Computed values

When gallium vacancies in zinc-blende gallium antimonide in F-43m, no. 216 (charge state -3, free-carrier scattering neglected) is calculated with r2SCAN + T-matrix and Boltzmann transport (remark: this method missed its lab check on dopants that give free carriers; the defect's scattering is probably a little low; a lower structure may have been missed; this charge state may not be the stable one), the κL at 300 K with 1 × 10¹⁷ defects/cm³ is 36.1 W/(m K), the κph (T = 300 K, n_def = 1 × 10¹⁸ cm⁻³) is 35.0 W/(m K), the lattice thermal conductivity at 300 K for a defect concentration of 1 × 10¹⁹ cm⁻³ is 27.4 W/(m K), the κph (T = 300 K, N_def = 1 × 10²⁰ cm⁻³) is 12.5 W/(m K) and the lattice part of the thermal conductivity at 300 K with 1 × 10²¹ defects per cm³ is 4.05 W/(m K).
We ran r2SCAN + T-matrix and Boltzmann transport on S incorporated on the O sublattice in corundum-type gallia (defect charge q = 0, n_def = 1 × 10^20 cm^-3, orientation-averaged) (remark: this method missed its lab check) and found that its lattice thermal conductivity κL at 300 K for a boundary mean free path of 20 nm is 5.44 W/(m K), its lattice thermal conductivity κL at 300 K for a boundary mean free path of 100 nm is 8.26 W/(m K) and its lattice thermal conductivity κL at 300 K for a boundary mean free path of 1000 nm is 12.2 W/(m K).
When W incorporated on the Al sublattice in 2H-aluminum nitride (q = +2, spin 1/2, defects at 1×10²⁶ m⁻³, phonon-electron scattering omitted, mean over crystal directions) is calculated with PBEsol (partly with r2SCAN force constants) + T-matrix and Boltzmann transport (remark: the same calculation in r2SCAN missed its lab check on dopants that give free carriers; leaves out scattering by the defect's spin or reorientation; from a small supercell, whose images affect the defect strongly; the force constants are rough; sensitive to a small gap between the defect's levels), the lattice thermal conductivity at 300 K with defect scattering from the mass difference only is 112 W/(m K).
When Hf incorporated on the Ga sublattice in cubic gallium(III) arsenide (charge state q = 0, spin S = 1/2) is calculated with r2SCAN + T-matrix and Boltzmann transport (remark: this method missed its lab check; leaves out scattering by the defect's spin or reorientation; the force constants are rough; sensitive to a small gap between the defect's levels), the κL at 300 K with 1 × 10¹⁷ defects/cm³ is 42.5 W/(m K), the κph (T = 300 K, n_def = 1 × 10¹⁸ cm⁻³) is 41.5 W/(m K), the lattice thermal conductivity at 300 K for a defect concentration of 1 × 10¹⁹ cm⁻³ is 35.6 W/(m K), the κph (T = 300 K, N_def = 1 × 10²⁰ cm⁻³) is 21.4 W/(m K) and the lattice part of the thermal conductivity at 300 K with 1 × 10²¹ defects per cm³ is 8.26 W/(m K).
We ran HSE06 (partly with r2SCAN force constants) + T-matrix and Boltzmann transport on Na incorporated on the Ga sublattice in ZnInGaO4 (indium gallium zinc oxide) in R3m, no. 160 (ordered model, q = -2, n_def = 1×10²⁰ cm⁻³, without phonon-carrier scattering) (remark: the same calculation in r2SCAN missed its lab check on dopants that give free carriers; the defect's scattering is probably a little low; the real, disordered material conducts heat much less well) and found that its phonon thermal conductivity parallel to the c-axis at T = 300 K is 15.7 W/(m K).
When O on Ge's site in zinc-blende GeSi in F-43m (ordered model, charge -1, 1 unpaired electron, O relaxed off the site, like an interstitial beside a vacancy, no free-carrier scattering) is calculated with r2SCAN + T-matrix and Boltzmann transport (remark: this method missed its lab check on dopants that give free carriers; leaves out scattering by the defect's spin or reorientation; rough, as it's largely extrapolated to long waves; the real, disordered material conducts heat much less well), the lattice part of the thermal conductivity at 300 K with 1 × 10²¹ defects per cm³ is 10.7 W/(m K).
When P incorporated on the Se sublattice in zinc-blende ZnSe in F-43m, no. 216 (defect charge -1, concentration 1e20 cm⁻³, carrier-phonon scattering not included) is calculated with r2SCAN + T-matrix and Boltzmann transport (remark: this method missed its lab check on dopants that give free carriers; the defect's scattering is probably a little low), the lattice thermal conductivity κL at 300 K for a boundary mean free path of 20 nm is 3.83 W/(m K), the lattice thermal conductivity κL at 300 K for a boundary mean free path of 100 nm is 7.51 W/(m K) and the lattice thermal conductivity κL at 300 K for a boundary mean free path of 1000 nm is 12.6 W/(m K).
When interstitial Al in zinc-blende BP in F-43m (charge +2, 1 unpaired electron, no free-carrier scattering) is calculated with HSE06 (partly with r2SCAN force constants) + T-matrix and Boltzmann transport (remark: the same calculation in r2SCAN missed its lab check on dopants that give free carriers; leaves out scattering by the defect's spin or reorientation; from a small supercell, whose images affect the defect strongly; the force constants are rough), the κL at 300 K with 1 × 10¹⁷ defects/cm³ is 534 W/(m K), the κph (T = 300 K, n_def = 1 × 10¹⁸ cm⁻³) is 521 W/(m K), the lattice thermal conductivity at 300 K for a defect concentration of 1 × 10¹⁹ cm⁻³ is 435 W/(m K), the κph (T = 300 K, N_def = 1 × 10²⁰ cm⁻³) is 237 W/(m K) and the lattice part of the thermal conductivity at 300 K with 1 × 10²¹ defects per cm³ is 97.2 W/(m K).
We ran r2SCAN + T-matrix and Boltzmann transport on Na incorporated on the Ga sublattice in wurtzite gallium(III) nitride (q = +1, S = 3/2, n_def = 1×10²⁰ cm⁻³, without phonon–carrier scattering, orientational average) (remark: this method missed its lab check on dopants that give free carriers; the defect's scattering is probably a little low; leaves out scattering by the defect's spin or reorientation; the change in the bonds probably reaches beyond the atoms calculated; sensitive to a small gap between the defect's levels) and found that its lattice thermal conductivity κL at 300 K for a boundary mean free path of 20 nm is 14.8 W/(m K), its lattice thermal conductivity κL at 300 K for a boundary mean free path of 100 nm is 28.6 W/(m K) and its lattice thermal conductivity κL at 300 K for a boundary mean free path of 1000 nm is 47.7 W/(m K).
We ran HSE06 (partly with r2SCAN force constants) + T-matrix and Boltzmann transport on Cu on Hf's site in monoclinic HfO2 in P21/c (charge -2, 1 unpaired electron, Cu relaxed off the site, no free-carrier scattering, 1e20 defects/cm³, averaged over directions) (remark: the same calculation in r2SCAN missed its lab check on dopants that give free carriers; the defect's scattering is probably a little low; leaves out scattering by the defect's spin or reorientation; the host's anharmonic force constants fit less well than usual) and found that its LTC at 300 K with the defect modelled solely by changes in interatomic force constants is 9.97 W/(m K).
When Pt at an interstitial site in 4H-silicon carbide (direction-averaged, 4H stacking, uncharged defect) is calculated with r2SCAN + T-matrix and Boltzmann transport (remark: this method missed its lab check; rough, as it's largely extrapolated to long waves), the lattice part of the thermal conductivity at 300 K with 1 × 10²¹ defects per cm³ is 26.0 W/(m K).
We ran r2SCAN + T-matrix and Boltzmann transport on Mo incorporated on the In sublattice in wurtzite indium(III) nitride in P6_3mc, no. 186 (defects of charge +3 at 1×10²⁰ cm⁻³, no scattering by free electrons or holes, mean over crystal directions) (remark: this method missed its lab check on dopants that give free carriers; the defect's scattering is probably a little low; the change in the bonds probably reaches beyond the atoms calculated) and found that its LTC at 300 K with the defect modelled solely by changes in interatomic force constants is 52.7 W/(m K).
When interstitial P in bixbyite In2O3 in Ia-3 (charge +5, no free-carrier scattering, 1e20 defects/cm³) is calculated with PBEsol (partly with r2SCAN force constants) + T-matrix and Boltzmann transport (remark: the same calculation in r2SCAN missed its lab check on dopants that give free carriers; the defect's scattering is probably a little low; rough, as an atom is too loosely held to be harmonic), the lattice thermal conductivity κL at 300 K for a boundary mean free path of 20 nm is 2.37 W/(m K), the lattice thermal conductivity κL at 300 K for a boundary mean free path of 100 nm is 2.86 W/(m K) and the lattice thermal conductivity κL at 300 K for a boundary mean free path of 1000 nm is 3.34 W/(m K).
When Sr incorporated on the Si sublattice in beta-silicon nitride in P6_3/m, no. 176 (charge state -2, off-site Sr (interstitial–vacancy-like), free-carrier scattering neglected, directionally averaged) is calculated with HSE06 (partly with r2SCAN force constants) + T-matrix and Boltzmann transport (remark: the same calculation in r2SCAN missed its lab check on dopants that give free carriers; the defect's scattering is probably a little low; rough, as it's largely extrapolated to long waves; this method makes the pure crystal's conductivity far too high), the lattice part of the thermal conductivity at 300 K with 1 × 10²¹ defects per cm³ is 21.1 W/(m K).
When As at an interstitial site in MgO (magnesia) in Fm-3m, no. 225 (charge state -1, free-carrier scattering neglected) is calculated with PBEsol (partly with r2SCAN force constants) + T-matrix and Boltzmann transport (remark: the same calculation in r2SCAN missed its lab check on dopants that give free carriers; the defect's scattering is probably a little low), the κL at 300 K with 1 × 10¹⁷ defects/cm³ is 54.2 W/(m K), the κph (T = 300 K, n_def = 1 × 10¹⁸ cm⁻³) is 53.5 W/(m K), the lattice thermal conductivity at 300 K for a defect concentration of 1 × 10¹⁹ cm⁻³ is 48.2 W/(m K), the κph (T = 300 K, N_def = 1 × 10²⁰ cm⁻³) is 28.5 W/(m K) and the lattice part of the thermal conductivity at 300 K with 1 × 10²¹ defects per cm³ is 9.37 W/(m K).
We ran r2SCAN + T-matrix and Boltzmann transport on K incorporated on the In sublattice in ZB indium(III) phosphide (defect charge -2, K in a relaxed off-site position, scattering by free carriers excluded, 1e20 defects per cm³) (remark: this method missed its lab check on dopants that give free carriers; the defect's scattering is probably a little low) and found that its LTC at 300 K with the defect modelled solely by changes in interatomic force constants is 15.7 W/(m K).
We ran PBEsol (partly with r2SCAN force constants) + T-matrix and Boltzmann transport on interstitial Cu in alpha-Al2O3 in R-3c (charge +2, 1 unpaired electron, no free-carrier scattering, averaged over directions) (remark: the same calculation in r2SCAN missed its lab check on dopants that give free carriers; the defect's scattering is probably a little low; leaves out scattering by the defect's spin or reorientation; sensitive to a small gap between the defect's levels) and found that its κL at 300 K with 1 × 10¹⁷ defects/cm³ is 36.4 W/(m K), its κph (T = 300 K, n_def = 1 × 10¹⁸ cm⁻³) is 36.2 W/(m K), its lattice thermal conductivity at 300 K for a defect concentration of 1 × 10¹⁹ cm⁻³ is 34.5 W/(m K), its κph (T = 300 K, N_def = 1 × 10²⁰ cm⁻³) is 25.3 W/(m K) and its lattice part of the thermal conductivity at 300 K with 1 × 10²¹ defects per cm³ is 11.7 W/(m K).
We ran r2SCAN + T-matrix and Boltzmann transport on I on a lattice site in C (carbon) in Fd-3m, no. 227 (+2 charge state with 1 unpaired e⁻, excluding scattering by free carriers) (remark: this method missed its lab check on dopants that give free carriers; leaves out scattering by the defect's spin or reorientation; rough, as it's largely extrapolated to long waves) and found that its lattice part of the thermal conductivity at 300 K with 1 × 10²¹ defects per cm³ is 75.5 W/(m K).
We ran HSE06 (partly with r2SCAN force constants) + T-matrix and Boltzmann transport on Br incorporated on the As sublattice in zinc-blende indium(III) arsenide (charge state +2, free-carrier scattering neglected) (remark: the same calculation in r2SCAN missed its lab check on dopants that give free carriers; the defect's scattering is probably a little low) and found that its κL at 300 K with 1 × 10¹⁷ defects/cm³ is 27.2 W/(m K), its κph (T = 300 K, n_def = 1 × 10¹⁸ cm⁻³) is 26.7 W/(m K), its lattice thermal conductivity at 300 K for a defect concentration of 1 × 10¹⁹ cm⁻³ is 23.3 W/(m K), its κph (T = 300 K, N_def = 1 × 10²⁰ cm⁻³) is 13.6 W/(m K) and its lattice part of the thermal conductivity at 300 K with 1 × 10²¹ defects per cm³ is 5.85 W/(m K).
When Mo incorporated on the Zn sublattice in wurtzite zinc(II) oxide (charge state +3, 1 unpaired electron, free-carrier scattering neglected, defect concentration 1 × 10²⁰ cm⁻³) is calculated with r2SCAN + T-matrix and Boltzmann transport (remark: this method missed its lab check on dopants that give free carriers; the defect's scattering is probably a little low; leaves out scattering by the defect's spin or reorientation), the lattice thermal conductivity perpendicular to the c axis at 300 K is 22.6 W/(m K) and the phonon thermal conductivity parallel to the c-axis at T = 300 K is 21.4 W/(m K).
We ran HSE06 (partly with r2SCAN force constants) + T-matrix and Boltzmann transport on Al incorporated on the Zn sublattice in zinc-blende ZnTe (defect charge +1, concentration 1e20 cm⁻³, carrier-phonon scattering not included) (remark: the same calculation in r2SCAN missed its lab check on dopants that give free carriers; the defect's scattering is probably a little low) and found that its LTC at 300 K with the defect modelled solely by changes in interatomic force constants is 16.9 W/(m K).
We ran HSE06 (partly with r2SCAN force constants) + T-matrix and Boltzmann transport on a vacancy on O's site in monoclinic ZrO2 in P21/c (threefold O site, neutral, 1e20 defects/cm³, averaged over directions) (remark: the same calculation in r2SCAN missed its lab check; the change in the bonds probably reaches beyond the atoms calculated; the host's anharmonic force constants fit less well than usual; a lower structure may have been missed; this charge state may not be the stable one) and found that its lattice thermal conductivity κL at 300 K for a boundary mean free path of 20 nm is 4.78 W/(m K), its lattice thermal conductivity κL at 300 K for a boundary mean free path of 100 nm is 6.83 W/(m K) and its lattice thermal conductivity κL at 300 K for a boundary mean free path of 1000 nm is 8.84 W/(m K).
When La on Al's site in zinc-blende AlP in F-43m (neutral, 1e20 defects/cm³) is calculated with r2SCAN + T-matrix and Boltzmann transport (remark: this method missed its lab check), the lattice thermal conductivity at 300 K with defect scattering from the mass difference only is 43.9 W/(m K) and the LTC at 300 K with the defect modelled solely by changes in interatomic force constants is 42.3 W/(m K).
When Sb incorporated on the Be sublattice in wurtzite beryllia in P6_3mc, no. 186 (defect charge +3, concentration 1e20 cm⁻³, carrier-phonon scattering not included) is calculated with r2SCAN + T-matrix and Boltzmann transport (remark: this method missed its lab check on dopants that give free carriers; the defect's scattering is probably a little low; its structure depends on the supercell's size), the lattice thermal conductivity perpendicular to the c axis at 300 K is 105 W/(m K) and the phonon thermal conductivity parallel to the c-axis at T = 300 K is 105 W/(m K).
When La incorporated on the Sn sublattice in rutile stannic oxide in P4_2/mnm, no. 136 (defects of charge -1 at 1×10²⁰ cm⁻³, no scattering by free electrons or holes, mean over crystal directions) is calculated with PBEsol (partly with r2SCAN force constants) + T-matrix and Boltzmann transport (remark: the same calculation in r2SCAN missed its lab check on dopants that give free carriers; the defect's scattering is probably a little low), the lattice thermal conductivity κL at 300 K for a boundary mean free path of 20 nm is 8.71 W/(m K), the lattice thermal conductivity κL at 300 K for a boundary mean free path of 100 nm is 14.5 W/(m K) and the lattice thermal conductivity κL at 300 K for a boundary mean free path of 1000 nm is 20.7 W/(m K).
We ran PBEsol (partly with r2SCAN force constants) + T-matrix and Boltzmann transport on Na incorporated on the Al sublattice in zinc-blende aluminum antimonide (defect charge -2, concentration 1e20 cm⁻³, carrier-phonon scattering not included) (remark: the same calculation in r2SCAN missed its lab check on dopants that give free carriers; rough, as an atom is too loosely held to be harmonic) and found that its lattice thermal conductivity at 300 K with defect scattering from the mass difference only is 40.4 W/(m K).